NiO [Fm-3m], +1% biaxial strain in the (001) plane; PBEsol (remark: not the ground state); density of states within about 0.2 eV of the Fermi level 0.878 states/eV per atom; mean Fermi velocity 3.586 10⁵ m/s; spin polarisation near the Fermi level -20.20 %; largest spin moment on one atom 0.961 μB; energy relative to the unstrained cell 1.202 meV/atom; mean in-plane stress, positive in tension 2.430 GPa; vs lab value: unstrained NiO (Fm-3m): ordered moment 2 μB (for Ni, bulk)